Calculated properties

1. α-cristobalite SiO2(101) with 2.4 OSiMe3 and 2.4 OH per nm², band of the Si-O stretch of OH bonded to Si (mixed with the motion of the slab's own bonds; 4 modes per cell), 1.6 nm² cell: PBEsol (remark: one of several forms of this termination) mean internuclear distance r of the bonds taking part in the stretch 1.630 Å
2. H/Si(110) (H-capped everywhere but the reacting site), band of the Si-H stretch of SiH3 bonded to Ge (2 modes per cell) at the reacting site after the step SiH4(g) → SiH3* + H* (at two bonded surface atoms (bare Ge and bare Ge)), in-plane cell area of 1.3 nm²: r2SCAN+rVV10 (remark: the product may have lower forms) mean internuclear distance r of the bonds taking part in the stretch 1.486 Å, longitudinal Cartesian force constant between the bonded atoms 16.6 eV/Å²